{"compound": "otherwise unpassivated Si(001)-2×1 surface", "system": "band of the Si-Si stretch of SiH2 bonded to two Si (mixed with the motion of the slab's own bonds; the higher in wavenumber of 2 such; one mode per cell) at the reacting site before the step SiH2* → Si* + H2(g) (bridging the two atoms of one dimer (Si and Si)), computational cell 2.4 nm² in area", "method": "rev-vdW-DF2", "remark": "not checked against measurements", "integrated IR absorption intensity per cell, polarised along the surface normal [km/mol]": 0.1}
{"compound": "dried non-crystalline SiO2 with strained, surface-exposed Si and an areal density of 1.4 free OH per nm²", "system": "band of the Si-O stretch of OH bonded to Si (mixed with the motion of the slab's own bonds; one mode per cell) at the reacting site before the step O-H* + SiMe3(NMe2) → O-SiMe3* + HNMe2, computational cell 1.5 nm² in area", "method": "GGA-PBEsol", "remark": "not checked against measurements; one small patch, and a learned potential made the glass", "integrated IR absorption intensity per cell, polarised along the surface normal [km/mol]": 20}
{"compound": "hydroxylated monoclinic HfO2(-111) with terminal and bridging OH densities of 2.3 and 2.3 nm⁻² respectively", "system": "band of the Hf-O stretch of OH bonded to two Hf (mixed with the skeletal bend at Hf bonded to three Cl and three O; one mode per cell) at the reacting site after the step O-H* + HfCl4 → O-HfCl3* + HCl, computational cell 1.3 nm² in area", "method": "GGA-PBEsol", "remark": "not checked against measurements; the product may have lower forms; less sure, as it couples to atoms that were held; rough, from few k-points", "in-plane infrared intensity Ix + Iy per cell [km/mol]": 97}
{"compound": "β-Si3N4(0001) with 6.0 F and 6.0 NH per nm²", "system": "band of the N-H stretch of NH bonded to two Si (9 modes per cell), computational cell 1.5 nm² in area", "method": "r2SCAN+rVV10", "remark": "not checked against measurements", "integrated IR absorption intensity per cell, polarised along the surface normal [km/mol]": 150}